DFT results

We ran transition-state theory with Eckart tunneling on PBE0-D3(BJ)//ωB97X-D3(BJ) on the exchange reaction SiBr4(g) + Ga(CH3)3(g) → SiBr3CH3(g) + Ga(CH3)2Br(g) (remark: not checked against measurements) and found that its log10 k_HPL at 100 °C (k in cm³/molecule/s) is -29.2, its log10 k_HPL at 200 °C (k in cm³/molecule/s) is -26.2, its log10 k_HPL at 300 °C (k in cm³/molecule/s) is -24.2 and its log10 k_HPL at 400 °C (k in cm³/molecule/s) is -22.8. We ran HSE06 on r²SCAN geometries on an O atom (bonded to 2 In and 1 Ga; to 2 In, 1 Ga and 1 Zn without the defect; 2.64 Å from the defect) at an O vacancy holding one H (charge +1; as H on metal; the missing O was bonded to 1 In and 2 Ga; nearest metals Ga at 1.8 Å, Ga at 1.9 Å, In at 2.4 Å, Ga at 3.2 Å and Ga at 3.5 Å) in amorphous multicomponent oxide with In, Ga and Zn cations in a mole ratio of 1:4:1 (remark: such values missed their lab check; a learned potential made the glass) and found that its C_Q (e²qQ/h) of ¹⁷O is 5.01 MHz. When a random atom in amorphous multicomponent oxide with In, Ga and Zn cations in a mole ratio of 3:1:1 (defectless) is calculated with r²SCAN ΔSCF (remark: not checked against measurements; a learned potential made the glass), the mean Ga 2p binding energy of 16 sites minus that of all Ga atoms in the defect-free film is -0.03 eV, the Ga 2p binding energy minus its mean over Ga atoms in the defect-free film, lowest of 16 sites is -0.36 eV, the Ga 2p binding energy minus its mean over Ga atoms in the defect-free film, highest of 16 sites is 0.49 eV, the Ga 2p binding energy shift scatter (1σ, 16 sites) is 0.23 eV, the Ga 2p ⟨ΔE_b⟩ over the 10 sites with bonds to 4 O (zero at the mean Ga binding energy of the film without defects) is 0.01 eV and the Ga 2p ⟨ΔE_b⟩ over the 6 sites with bonds to 5 O (zero at the mean Ga binding energy of the film without defects) is -0.08 eV. When SiH2I2* → SiHI2* + H* on Cl-precovered, Si-terminated TaSi2(10-12) (9.2 Cl/nm²) (simulation cell of 1.53 nm² in the surface plane) is calculated with harmonic transition-state theory on rev-vdW-DF2 (remark: this method missed its lab check on clean surfaces' barriers; the layer has a lower arrangement that the search missed; the surface itself rearranges; counts from the reactant's rearranged layer; the top may be too high, as its layer is in a higher form than the reactant's; may include a further rebuilding of the surface; the layer is metastable), the log₁₀ of the reaction probability per gas-surface collision at 300 °C, without blocking by the layer is -18.1. We ran r²SCAN (VASP) on substitutional Ga solute on the B site at a coherent (111) twin boundary in BP (boron phosphide) in F-43m, No. 216 (ortho-twin, in the 0 charge state) (remark: not checked against measurements) and found that its segregation energy at the site closest to the fault plane (negative = bound) is -0.123 eV. When the complex formed by Si at the Zr position and Si at the Zr position in monoclinic zirconia (charge state +1, total spin 1/2, approximate point group C1) is calculated with HSE, the total oxygen spin population is 1.03 electrons, the total silicon spin population is -0.01 electrons and the total zirconium spin population is -0.02 electrons. We ran HSE06 on r²SCAN geometries on substitutional Si on the Al site at the Al-core 90° Shockley partial in AlAs (aluminum arsenide) in F-43m, No. 216 (Burgers vector 1/6⟨112⟩, line along ⟨110⟩, glide plane (111), core structure: glide set, with the double-period reconstruction, one defect per 16.1 Å of line) (remark: the same calculation in r2SCAN missed its lab check in Si; includes the potential of a charged line, which depends on the cell) and found that its binding energy to the dislocation in charge state +1 (positive = attractive) is 1.16 eV. When intact adsorbed benzaldehyde on bare W(110) (coverage 0.88 per nm²) is calculated with r²SCAN on r²SCAN+rVV10 geometries, the adsorbate-modified work function is 4.15 eV. When a 3-atom Mg cluster on Ru(0001), with a full layer of H in fcc hollows (lowest flat-lying form) is calculated with r²SCAN+rVV10, the minimum Mg–Mg distance within the cluster is 2.95 Å, the distance to the nearest surface H atom is 2.04 Å, the net Hirshfeld spin moment of the cluster is 0.0 Bohr magnetons and the cluster adhesion energy referenced to the unrelaxed gas-phase cluster in its supported shape (positive means bound) is 5.11 eV. We ran PBEsol + non-self-consistent spin-orbit coupling on rescaled r²SCAN geometries on an isolated 0.57 nm thick (001) slab of TaP (tantalum phosphide) in I41md, No. 109 (4 atomic layers thick, inequivalent surfaces, Ta-terminated top covered by an ordered oxygen overlayer at 9 atoms nm⁻², T = 300 K, current ∥ the less conductive in-plane ⟨100⟩ axis) (remark: not checked against measurements) and found that its Sharvin conductance per width G_Sh/W at a Fermi-level offset of -0.2 eV is 2.92 G₀/nm, its Sharvin conductance per width G_Sh/W at a Fermi-level offset of -0.1 eV is 2.86 G₀/nm, its Sharvin conductance per width G_Sh/W at a Fermi-level offset of +0.1 eV is 3.12 G₀/nm and its Sharvin conductance per width G_Sh/W at a Fermi-level offset of +0.2 eV is 3.21 G₀/nm. When an iridium adatom on gold (111) is calculated with RPBE (remark: the same calculation in r2SCAN+rVV10 missed its lab check on metal adatoms; functionals disagree on its spin), the E_ads (vs. isolated atom, negative = bound) is -3.070 eV. We ran r²SCAN on an O atom (bonded to 2 In and 2 Ga; 3.11 Å from the defect) at an O vacancy (charge +2; the missing O was bonded to 2 In, 1 Ga and 1 Zn; nearest metals In at 2.1 Å, Ga at 2.4 Å, In at 2.7 Å, Zn at 2.7 Å and In at 3.5 Å) in amorphous multicomponent oxide with In, Ga and Zn cations in a mole ratio of 2:1:1 (remark: such values missed their lab check; a learned potential made the glass) and found that its C_Q (e²qQ/h) of ¹⁷O is 3.36 MHz and its quadrupole asymmetry parameter η is 0.58.